DFT results

Calculations on the F-H pair (F_O–H_i) in alpha-quartz GeO2 in P3121 with r2SCAN yield a metastable (+2/+1) double donor level above the valence band of 2.87 eV and a metastable (+1/0) donor level above the valence band of 2.15 eV. Calculations on a vacancy of O next to a vacancy of O in beta-Ga2O3 in C2/m with HSE06 yield a metastable (+3/+2) triple donor level above the valence band of 1.40 eV, a metastable (+3/+2) triple donor level below the conduction band of 2.80 eV, a metastable (+2/+1) double donor level above the valence band of 3.45 eV, a metastable (+2/+1) double donor level below the conduction band of 0.75 eV, a metastable (+1/0) donor level above the valence band of 2.43 eV and a metastable (+1/0) donor level below the conduction band of 1.76 eV. With r2SCAN, we obtain for Mg on Al's site next to N on O's site in rhombohedral LaAlO3 in R-3c (remark: Mg_Al–N_O(0) is lower with its parts further apart) a metastable (0/-1) acceptor level above the valence band of 0.86 eV. Calculations on the Al-B pair (Al_Si–B_C) in 4H-SiC with HSE06 yield a metastable (+4/+3) transition level above the valence band of 0.37 eV, a metastable (+4/+3) transition level below the conduction band of 2.77 eV, a metastable (+3/+2) triple donor level above the valence band of 0.52 eV and a metastable (+3/+2) triple donor level below the conduction band of 2.62 eV. Calculations on the Cl-Sr pair (Cl_O–Sr_Zr) in m-ZrO2 with r2SCAN yield a metastable (0/-1) acceptor level above the valence band of 0.18 eV. Calculations on the F-F pair (F_O–F_O) in zircon (ZrSiO4) with r2SCAN (remark: F_O–F_O(0) is lower with its parts further apart; the host may rearrange around F_O–F_O(0)) yield a metastable (+1/0) donor level above the valence band of 3.71 eV.